When a Li atom occupying a Zn lattice site (Li_Zn) in ordered Mg0.75Zn0.25O (Pmm2) (+0.75% biaxial strain in the (010) plane ({0001} of the parent hexagonal lattice), 1 in 4 substituted) is calculated with PBEsol (remark: doubtful), the net μ_spin per cell is 0.450 Bohr magnetons and the max. atomic spin moment ms is 0.073 Bohr magnetons. Experimentally, SiO2 (amorphous) has an electron affinity of 0.9 eV (300 K, approximate). We ran r2SCAN on a silica(110) slab (C222_1) (4.4 Å slab) and found that its E_vac − E_CBM is 2.36 eV.